Calculations on Ga4Al3Sb7 in R3m, no. 160 with LDA yield a formation energy of -0.17 eV/atom.

With GGA-PBE, we obtain for NaLiTa2Se6 in R3, no. 146 a formation energy of -0.73 eV/atom.

With PBE+D3(BJ), we obtain for Sb2Se2Te in R3m, no. 160 a formation energy of -0.23 eV/atom.

With MACE-MPA-0 (machine-learned potential), we obtain for AlB2N3 in P-6m2, no. 187 (remark: doubtful: it includes the strain energy of another functional's geometry) a formation energy of -0.55 eV/atom.